Simulation summary

## [Ru(HO2)(OH)(H2O)4]⁺ in aqueous solution, octahedral, doublet, ligand bound by 1 O, protonated at O; ligand, in any protonation state: peroxide
ωB97M-V/SMD//B3LYP-D4 with no outer waters results
partial charge on Ru from IAO population analysis: 1.31 e
sum of IAO partial charges over the atoms of the HO2 ligand: -0.48 e
IAO charge per coordinated H2O (avg.): 0.17 e
OH ligand charge (IAO): -0.52 e
highest IAO charge on any H atom: 0.441 e
spin density condensed to the ruthenium atom: 0.84

## aqueous [Ru(C2H3N3)(OH)(H2O)4]²⁺, octahedral, doublet, ligand bound by 1 ring N, protonated at ring N; ligand, in any protonation state: 1,2,3-triazole
ωB97M-V/SMD//B3LYP-D4 with no outer waters results
partial charge on Ru from IAO population analysis: 1.31 e
intrinsic atomic orbital charge on the 1,2,3-triazole ligand: 0.31 e
IAO charge per coordinated H2O (avg.): 0.21 e
OH ligand charge (IAO): -0.44 e
highest IAO charge on any H atom: 0.451 e
spin density condensed to the ruthenium atom: 0.85

## [Ru(H2O)6]2+ in water, octahedral, S = 0
ωB97M-V/SMD//B3LYP-D4 with no outer waters results
partial charge on Ru from IAO population analysis: 0.95 e
IAO charge per coordinated H2O (avg.): 0.18 e
highest IAO charge on any H atom: 0.436 e

## neutral complex [Ru(NO3)(OH)(H2O)4] in water, octahedral, singlet, ligand bound by 1 O; ligand, in any protonation state: nitrate
ωB97M-V/SMD//B3LYP-D4 with no outer waters results
partial charge on Ru from IAO population analysis: 0.90 e
sum of IAO partial charges over the atoms of the NO3 ligand: -0.79 e
IAO charge per coordinated H2O (avg.): 0.15 e
OH ligand charge (IAO): -0.69 e
highest IAO charge on any H atom: 0.432 e

## [Ru(NH3)3(H2O)3]2+ in water, octahedral, S = 0
ωB97M-V/SMD//B3LYP-D4 with no outer waters results
partial charge on Ru from IAO population analysis: 0.80 e
average ammine ligand charge (IAO): 0.25 e
IAO charge per coordinated H2O (avg.): 0.15 e
highest IAO charge on any H atom: 0.430 e

## [RuO3(OH)(H2O)]− in water, trigonal bipyramidal, triplet
ωB97M-V/SMD//B3LYP-D4 with no outer waters results
partial charge on Ru from IAO population analysis: 1.79 e
mean IAO partial charge per oxo oxygen: -0.80 e
OH2 ligand group charge from intrinsic atomic orbital analysis: 0.13 e
OH ligand charge (IAO): -0.53 e
highest IAO charge on any H atom: 0.432 e
spin density condensed to the ruthenium atom: 1.06

## RuF(OH)4(H2O)²⁻ (aq), octahedral, spin multiplicity 2
ωB97M-V/SMD//B3LYP-D4 with no outer waters results
partial charge on Ru from IAO population analysis: 1.33 e
partial charge of the coordinated fluorine atom in the intrinsic atomic orbital basis: -0.78 e
mean q_IAO per OH ligand: -0.67 e
OH2 ligand group charge from intrinsic atomic orbital analysis: 0.13 e
highest IAO charge on any H atom: 0.428 e
spin density condensed to the ruthenium atom: 0.89